Calculated properties

## GeSb2STe3, sheet, -1.5% uniaxial strain in its plane, at right angles to a shortest lattice vector
DFT-PBEsol results
remark: doubtful
electron affinity: 4.46 eV

## Sn$_2$S$_3$Se, 2D form
DFT-PBE results
remark: doubtful
electron affinity: 5.48 eV

## PtSSe, 2D form, under an in-plane biaxial strain of +3%
DFT-PBEsol results
electron affinity: 4.57 eV

## GeSb2Se4, sheet, +1% uniaxial strain in its plane, at right angles to a shortest lattice vector
rev-vdW-DF2 results
remark: doubtful
electron affinity: 5.04 eV

## MoS2, sheet, -1.2% biaxial strain in its plane
DFT-r2SCAN results
electron affinity: 4.19 eV

## PbBi$_2$Te$_4$, 2D form
DFT-PBE results
electron affinity: 4.44 eV

## Ge$_2$SeTe, 2D form
r²SCAN+rVV10 results
electron affinity: 3.60 eV

## Sb$_2$SSeI$_2$, 2D form, under an in-plane biaxial strain of -3%
PBE+D3 results
electron affinity: 4.29 eV